Simulation summary

PBEsol ΔSCF on r²SCAN+rVV10 geometries run on hydroxylated bixbyite Y2O3(111) substrate with 3.1 × 10¹⁴ bridging OH groups/cm², C atom (in C3H9Si; bonded to 3 H and Si; one of 3 alike) of the adsorbed product of the step O-H* + SiMe3(NMe2) → O-SiMe3* + HNMe2, surface concentration Γ = 0.52 nm⁻² (remark: not checked against measurements; the product may have lower forms) finished: core-level C 1s binding-energy shift (relative to C bonded to 3 H and Si in gaseous SiMe3(NMe2)) = -0.95 eV
RPBE//r²SCAN+rVV10 run on 0.25 ML O(hcp)/Ru(0001) in the (2×2) phase, reaction H2 → H* + H* (with one H going to the surface's O), surface cell area 1.01 nm² (remark: r2SCAN+rVV10 missed its lab check on barriers) finished: activation barrier (from the adsorbed state) = 1.18 eV, transition-state energy (relative to the separated reactants) = 0.93 eV
RPBE run on diffusion of the Mo self-interstitial along the coincidence interface of tetragonal MoSi2(110) with TiN(001), matched at 6:12 surface cells, rotated by 1.7°, TiN strained by 2.7% and -3.8% (remark: the same calculation in r2SCAN missed its lab check; an idealized interface; the defect's lowest form includes an antisite, and might come apart) finished: segregation energy from the same defect in bulk MoSi2 (negative if bound) = -6.35 eV
ωB97M-V/SMD//B3LYP-D4 with no outer waters run on [SnCl5(H2O)]⁻ in aqueous solution, octahedral coordination, spin singlet finished: HOMO energy = -10.043 eV, LUMO energy (may be a diffuse state) = -0.713 eV, continuum solvation energy = -220.1 kJ/mol, dipole moment (about the center of mass) = 7.52 D
PBEsol run on hydroxylated (-111) face of monoclinic-phase HfO2 with singly coordinated OH at 2.3 nm⁻², bridging OH at 2.3 nm⁻² and molecular H2O at 2.3 nm⁻², band of the scissor of OH2 bonded to Hf (3 modes per cell), 1.3 nm² surface cell (remark: not checked against measurements; rough, from few k-points) finished: infrared intensity (per cell, summed over both in-plane directions) = 220 km/mol
HSE06 ΔSCF on r²SCAN geometries run on elemental silicon-I, Al_Si–Se_Si complex, charge +1, atom: Si with 3 Si at 2.35 to 2.36 Å and 1 Se at 2.48 Å, 2.5 Å from the defect (remark: such values missed their lab check; one k-point can split like atoms by about 0.3 eV; the frozen core may make Si's shifts 10 to 20% too large) finished: core-level Si 2p binding-energy shift (relative to the perfect crystal) = 1.26 eV
r²SCAN+rVV10 run on a (001) superlattice of rutile TiO2 and HfO2, 2 and 2 cation planes in turn, stress-free, space group I-4 (remark: not checked against measurements; functionals give different space groups) finished: share of O in the valence band edge = 0.99, share of Ti in the conduction band edge = 0.94
r²SCAN-D4//ωB97X-D3(BJ) run on gas-phase electron-impact dissociative ionization FeF(CO)3 + e⁻ → CO⁺ + FeF(CO)2 + 2e⁻ (remark: not checked against measurements; a ground state's spin is unsure) finished: thermochemical threshold energy at 0 K = 14.94 eV
r2SCAN run on InGaZnO4 quenched into the amorphous state at 270 K ps⁻¹, O atom (bonded to 2 In, 1 Ga and 1 Zn at 1.81 to 2.45 Å), defect-free, melt-quenched sample 5 (remark: such values missed their lab check; a learned potential made the glass) finished: quadrupole coupling C_Q of ¹⁷O = 2.45 MHz, field-gradient asymmetry η = 0.44
rev-vdW-DF2 run on dissociation of adsorbed CCHCHCCHCHCH2CO into adsorbed CCHCHCCHCHCHCO and H on Rh(211) finished: C-H distance in the transition state (breaking bond) = 1.49 Å, magnitude of the transition state's imaginary frequency (rigid slab) = 845 cm-1, net Bader charge on the adsorbate in the transition state = -0.90 e, zero-point correction to the forward barrier = -0.12 eV
r2SCAN run on tungsten silicide (I4/mmm), indium interstitial migration (remark: not checked against measurements; may not be converged with the cell's size; a lower, disordered structure isn't counted) finished: solution energy at the highest saddle (against bulk In) = 10.41 eV
r²SCAN ΔSCF on r²SCAN+rVV10 geometries run on bare AlN(10-10), surface N atom (bonded to H and 3 Al; level with the adsorbate-free surface's top heavy atom) beside reacted H2 (split into H (on N) and H (on Al)), coverage 1.08 per nm² (remark: its lab check passed, but had no case like this; other products may be lower) finished: core-level N 1s binding energy (from the vacuum level of the adsorbate-free surface, calibrated to one measured line) = 402.70 eV, core-level N 1s binding-energy shift (relative to the substrate's own line) = 1.59 eV, initial-state part of the N 1s shift (relative to the substrate's own line) = 0.96 eV, final-state (screening) part of the N 1s shift (relative to the substrate's own line) = 0.63 eV
LAK on r²SCAN geometries run on amorphous indium zinc oxide with an atomic In:Zn ratio of 1:1, In atom (bonded to 6 O at 2.10 to 2.43 Å), defect-free, melt-quenched sample 4 (remark: such values missed their lab check, which had only other elements; a learned potential made the glass) finished: quadrupole coupling C_Q of ¹¹⁵In = -176 MHz
r²SCAN + T-matrix and Boltzmann transport run on β-trisilicon tetranitride (P6_3/m), point defect Be_Si, defect charge -2, concentration 1e20 cm⁻³, carrier-phonon scattering not included (remark: this method missed its lab check on dopants that give free carriers; the change in the bonds probably reaches beyond the atoms calculated; this method makes the pure crystal's conductivity far too high) finished: mean phonon-defect scattering rate from the mass change alone (2 THz) = 0.056 ns⁻¹, mean phonon-defect scattering rate from the mass change alone (3 THz) = 0.36 ns⁻¹, mean phonon-defect scattering rate from the mass change alone (4 THz) = 0.86 ns⁻¹, mean phonon-defect scattering rate from the mass change alone (6 THz) = 4.5 ns⁻¹, mean phonon-defect scattering rate from the mass change alone (8 THz) = 14 ns⁻¹, mean phonon-defect scattering rate from the mass change alone (12 THz) = 25 ns⁻¹
BEEF-vdW on rescaled rev-vdW-DF2 geometries run on Ni/Si-terminated NiSi(111) with one Si atom 2.5 Å below the surface replaced by S, lattice constants ordered b < a < c (remark: the same calculation in rev-vdW-DF2 missed its lab check on pure metals) finished: substitution energy (S taken from gaseous H2S minus H2, Si returned to solid Si) = 1.08 eV, segregation energy (from the like site 4.9 Å deep, negative if this site is favored) = 0.01 eV
r²SCAN+rVV10 run on bulk AlF3 crystal (R-3c), etch reaction AlF3(s) + H(Me2amd)(g) → AlF2(Me2amd)(g) + HF(g) (Me2amd = N,N'-dimethylacetamidinate) finished: overall reaction energy per atom removed = 3.02 eV